DFT (r2SCAN) gives the (1 1 -1) surface of β-copper pyrophosphate (O-terminated, with O beneath, from the bulk band edges) an electron affinity of 6.56 eV. r²SCAN+rVV10 predicts that SnTe5 (space group C2/m) has an E_form of -0.04 eV/atom. r²SCAN+rVV10 with HSE06 band edges predicts that Sb-site Te (TeSb) in hexagonal rubidium antimonide (space group P63/mmc) (at the defect's most favorable μ limit) has a defect formation energy at mid-gap of -0.17 eV. r²SCAN+rVV10 predicts that the (-1 1 1) surface of CuP10 (space group P-1) (P-terminated, with 2 Cu beneath) has an E_surf of 0.30 J m⁻². r²SCAN with HSE06 band edges gives antisite S on the Se sublattice (SSe) in ordered ZnSe0.5S0.5 (space group R3m) (at the defect's most favorable μ limit) a formation energy (charge 0, Fermi level at VBM) of 0.02 eV. DFT (r2SCAN) predicts that the (111) surface of Mn2VGe (space group Fm-3m) (ending in V over Mn) has a work function φ of 3.76 eV. DFT (r2SCAN) predicts that the (0 1 0) surface of Gd3Co2Ge4 (space group C2/m) (Gd3Co2Ge4-terminated, with Gd3Co2Ge4 beneath) has a m_loc of the uppermost Co sites of 1.73 μB and a m_loc of the uppermost Gd sites of 7.10 μB. DFT (r2SCAN) predicts that the (0 0 1) surface of La2CuAuAl6 (space group P4mm) (La-terminated, with Al beneath and, on the other side, Au-terminated, with 2 Al beneath) has a mean E_surf of 1.52 J m⁻² and an average of the principal surface stresses (mean of both faces, tension positive) of 0.2 N/m.